cubic gallium phosphide, Hf(Ga) center, q = 0, S = 1/2, point group approx. D2; HSE06; total net spin on gallium atoms 0.19 electrons; total net spin on hafnium atoms 0.58 electrons; total net spin on phosphorus atoms 0.24 electrons